Simulation summary

Hf4ZrN5 [Immm] was studied in DFT-LDA, where its DOS within ~0.2 eV of E_F equals 0.280 states/eV per atom.

Al2ScInN4 [P2/m] (+2.4% uniaxial strain along [001], other dimensions held) was studied in GGA-PBEsol (remark: doubtful), where its reciprocal of the direction-averaged inverse hole effective mass equals 0.724 m_0.

Within PBEsol+D3, Sn2Pb5Si [P3m1] is found to have a mean atomic volume of 35.6 Å³ per atom.

InGaAl2N4 [I-4] (-2.4% uniaxial strain parallel to [100]) was studied in r2SCAN+D3(BJ)-ATM, where its static k value equals 9.4.

Pb2ZrNbO6 [R3m] was studied in SevenNet-0 (machine-learned potential), where its mean atomic volume equals 14.6 Å³ per atom.

Within GGA-PBE, Ga2AlPAs2 [P3m1] (+2.4% uniaxial strain parallel to [0001]) is found to have a lowest ω_opt(Γ) (< 0 if imaginary) of 61.88 cm⁻¹.

A two-dimensional (2D) nanosheet of SnZr2S6 was studied in HSE06@PBE, where its CBM depth below vacuum equals 5.61 eV.

Within revTPSS, PtPdNi2Ge4 [Pm] (sheared by +3% between the [100] and [010] axes) is found to have a calculated electronic band gap of 0.00 eV.

Within GGA-PBE, Ni2AlAs [Pmc21] (-3% biaxial strain in the (010) plane, other dimensions held) is found to have a DOS within ~0.2 eV of E_F of 0.352 states/eV per atom, a strain energy of 26.01 meV atom⁻¹ and a ⟨σ_∥⟩ (tension positive) of -10.95 GPa.

Within GGA-PBE, a two-dimensional (2D) nanosheet of VReS4 (uniaxial Δa/a_0 = +4.5%, with a the shortest lattice vector) is found to have a VBM depth below vacuum of 5.59 eV.

CuAu-type CuInSe2 (biaxial ε_∥ = +2%, (001) plane) was studied in HSE06 hybrid DFT (remark: doubtful: the pseudopotential, basis or grid may have caused an error), where its calculated electronic band gap equals 0.00 eV. In the lab, unstrained CuInSe2 (phase not stated) shows a band gap of 1.04 eV (bulk material).

TiMo2Si6 [C222] was studied in PET-OMAD-S (machine-learned potential), where its mean atomic volume equals 13.4 Å³ per atom.

K2Al2SO3 [R-3m] was studied in SevenNet-0 (machine-learned potential), where its lowest ω_opt(Γ) (< 0 if imaginary) equals -171.8 cm⁻¹.

Within r2SCAN+D3(BJ), GaAlP2 [P3m1] is found to have a reciprocal of the direction-averaged inverse hole effective mass of 0.333 m_0.

EuPbTe2 [R-3m] was studied in PET-OMat-S (machine-learned potential) (remark: without LO-TO splitting), where its highest phonon wavenumber at q = 0 (without LO–TO splitting) equals 102 cm⁻¹.

TiPt2PdSi4 [Pm] (biaxial ε_∥ = -1.5%, (001) plane) was studied in PET-OMat-S (machine-learned potential), where its mean atomic volume equals 15.1 Å³ per atom.